First-principles data

At the revTPSS level, Nb4Co4SiGe3 (P-43m) (remark: doubtful) shows a directional harmonic mean hole mass ⟨1/mh*⟩⁻¹ of 0.583 mₑ.

At the PBEsol level, Se substituting for Te (5-fold site) in La4Te7 (Cmm2) (1 in 21) shows an energy of substitution of -0.5 eV.